DFT results

Within r2SCAN meta-GGA, monoclinic GaZnLiO3 [P2_1/c] is found to have a mass density of 4.52 g/cm³, a decomposition energy (negative if stable) of 42 meV/atom and an E_coh of 4.38 eV/atom.

Within r²SCAN+rVV10, monoclinic Au3RbBr4 [C2/m] is found to have a calculated lowest direct bandgap of 3.06 eV.

Cs2MgHgF6 [Fm-3m] was studied in r²SCAN+rVV10, where its magnetic moment per atom equals 0.00 Bohr magnetons per atom.

LiEuHfF7 [Cmcm] was studied in r2SCAN meta-GGA, where its mass density equals 6.03 g/cm³, its decomposition energy (negative if stable) equals 65 meV/atom and its E_coh equals 5.50 eV/atom.

Within r²SCAN+U, RbK2Mn2F7 [I4/mmm] is found to have a calculated VBM–CBM gap of 4.11 eV.

tetragonal B2O3 [P-4n2] was studied in HSE06 hybrid DFT, where its calculated lowest direct bandgap equals 7.02 eV and its mass density equals 1.77 g/cm³. When B2O3 (amorphous) is measured, the density is 1.85 g/cm³ (annealed glass).

orthorhombic Co4Mn5B3 [Amm2] was studied in r2SCAN meta-GGA, where its ΔHf equals -0.27 eV/atom.

tetragonal MnSb2 [P4_32_12] was studied in r²SCAN+rVV10, where its V/N equals 28.1 Å3/atom.

Within r²SCAN+U, monoclinic double perovskite WCoSr2O6 is found to have a minimum of the donor d character at the valence band edge and the acceptor d character at the conduction band edge of 44 %.

trigonal YNaF4 [P3] was studied in r2SCAN meta-GGA, where its mass density equals 4.33 g/cm³, its decomposition energy (negative if stable) equals -36 meV/atom and its E_coh equals 5.46 eV/atom. Experiment gives YNaF4 (β, fluorite structure, Fm-3m) a density of 3.87 g/cm³ (298 K).

rhombohedral CuNa3SeCl2 [R-3m] was studied in HSE06 hybrid DFT, where its calculated VBM–CBM gap equals 1.62 eV.

Within r2SCAN meta-GGA, ScUO3 [Imma] is found to have a V/N of 13.2 Å3/atom.

orthorhombic BiLaF8 [Cccm] was studied in r2SCAN meta-GGA, where its mass density equals 4.49 g/cm³, its decomposition energy (negative if stable) equals 29 meV/atom and its E_coh equals 4.26 eV/atom.

monoclinic C2N4TeS [Cm] was studied in r²SCAN+D4, where its V/N equals 15.8 Å3/atom.

Within r²SCAN+rVV10, orthorhombic NiKF4 [Pbam] is found to have a ΔHf of -2.42 eV/atom.

tetragonal AuCsI2Cl [I4/mmm] was studied in HSE06 hybrid DFT, where its calculated lowest direct bandgap equals 1.02 eV.

monoclinic YNaK2F6 [P2_1/c] was studied in r2SCAN meta-GGA, where its mass density equals 3.09 g/cm³, its decomposition energy (negative if stable) equals 26 meV/atom and its E_coh equals 4.80 eV/atom.

hexagonal Al3Rh2Gd [P6/mmm] was studied in r2SCAN meta-GGA, where its elastic shear modulus equals 68.4 GPa and its elastic modulus equals 175 GPa.

Within HSE06 hybrid DFT, tetragonal AuLiCl2 [P4_2/mcm] is found to have a calculated VBM–CBM gap of 3.41 eV.

cubic LuSr2SbO6 [Fm-3m] (compare: structure) was studied in DFT (PBE), where its volume per atom (PBE) equals 14.37 Å3/atom and its energy of formation calculated with the PBE functional equals -2.609 eV/atom.

hexagonal NiSc6Si2 [P-62m] was studied in DFT (PBE), where its ΔHf equals -0.51 eV/atom.

Within DFT (PBE), Hg2CuTi-type CoMn2Ge is found to have a ΔHf of -0.12 eV/atom.

Within r2SCAN meta-GGA, orthorhombic CuMnP [Pnma] is found to have a maximum local magnetic moment of 3.81 μ_B, a saturation magnetisation μ_0M_s of 0.00 T, a magnitude of the spin polarisation P at the Fermi energy of 0.0 % and an energetic preference for ferromagnetism over the lowest-lying alternative ordering of -310 meV per magnetic atom.

hexagonal Ni2LuH6 [P6/mmm] was studied in r2SCAN meta-GGA, where its magnetic moment per atom equals 0.00 Bohr magnetons per atom.